Calculated properties

- uncovered (111) face of palladium, surface Pd atom (bonded to 9 Pd, and to 2 C of the adsorbate; 0.1 Å above the adsorbate-free surface's top heavy atom; one of 2 alike) beside intact adsorbed aniline, 0.95 nm⁻² coverage: r²SCAN ΔSCF on r²SCAN+rVV10 geometries (remark: its lab check passed, but had no case like this) core-level Pd 3d5/2 binding energy (from the Fermi level, calibrated to one measured line) 335.72 eV, core-level Pd 3d5/2 binding-energy shift (relative to the substrate's own line) 0.63 eV, initial-state part of the Pd 3d5/2 shift (relative to the substrate's own line) 0.32 eV, final-state (screening) part of the Pd 3d5/2 shift (relative to the substrate's own line) 0.31 eV